| Compound | Space group | Case | Theory | Remark | Result |
|---|---|---|---|---|---|
| indium interstitial in amorphous SiO2 | - | in the 0 charge state, mean over the most stable site of each cell | r²SCAN | this method missed its lab check; a learned potential made the glass | distance from In to its nearest atom 3.06 Å |
| hexagonal aluminum nitride | P63mc | In substituting for Al at an a-type threading edge dislocation (TED), Burgers vector 1/3⟨11-20⟩, line along [0001], glide plane (1-100), core structure: 4 ring, one defect per 10.0 Å of line | r²SCAN | - | distance from In to its nearest atom (in the bulk, charge 0) 2.09 Å; Löwdin charge of In (in the bulk, charge 0) 0.98 e; relaxation volume (in the bulk, charge 0) 8.9 Å³ |